[r2SCAN+rVV10] amorphous Al2O3 bearing 7.2 OH groups per square nanometer, surface O atom (bonded to H and 2 Al, and to Zr of the adsorbate; donating an H bond to O; 1.2 Å below the adsorbate-free surface's top heavy atom) beside intact adsorbed Zr(NMe2)4, surface concentration Γ = 0.45 nm⁻² (remark: one small patch, and a learned potential made the glass; the surface is metastable, as it has a lower form; at best metastable, as a reacted form is lower): d_O-H = 1.00 angstrom, min. O-Al bond distance = 1.91 angstrom, largest bonded O–Al distance = 1.97 angstrom, O–Zr(ads) bond length = 2.55 angstrom, H-to-acceptor separation in the H bond donated to oxygen = 1.69 angstrom
[r2SCAN ΔSCF on r2SCAN+rVV10 geometries] silylated SiO2 (α-cristobalite, (101) face) with 2.4 –OSi(CH₃)₃ and 2.4 residual OH per nm², surface Si atom (bonded to O and 2 C; 1.4 Å below the adsorbate-free surface's top heavy atom) beside reacted atomic H (turned into CH4 (with CH3 from the slab, with no bond to the surface)), surface concentration Γ = 0.61 nm⁻² (remark: its lab check passed, but had no case like this; one of several forms of this termination; other products may be lower): Si 2p3/2 core-level binding energy (CLBE, from the surface's pre-adsorption vacuum level, aligned to one measured peak) = 106.10 eV, binding energy offset of the silicon 2p3/2 photoemission peak from the substrate's own peak = -1.74 eV, Si 2p3/2 initial-state shift vs. the substrate line = -1.39 eV, core-hole screening contribution to the Si 2p3/2 BE shift relative to the substrate signal = -0.35 eV
[RPBE at r2SCAN's lattice] ferroelectric orthorhombic HfO2, C_O–La_Hf complex, q = +1, 4-coordinate O site, point group C1: ⟨d(C–O)⟩ over 2 O neighbors of the defect C = 1.514 angstrom
[HISS] diamond cubic Si (Fd-3m, No. 227), B_Si–Se_Si complex, total magnetization (μB): 0 for q = +1, 1 for q = 0 (remark: such values missed their lab check): reorganisation energy λ for q = +1, starting at the q = 0 equilibrium geometry = 0.03 eV, Huang–Rhys factor in charge state +1, starting from the geometry of charge state 0 = 1.3, 1D effective phonon energy ħΩ, charge +1, +1/0 CCD = 25 meV, reorganisation energy λ for q = 0, starting at the q = +1 equilibrium geometry = 0.03 eV, Huang–Rhys factor in charge state 0, starting from the geometry of charge state +1 = 1.2, 1D effective phonon energy ħΩ, charge 0, +1/0 CCD = 24 meV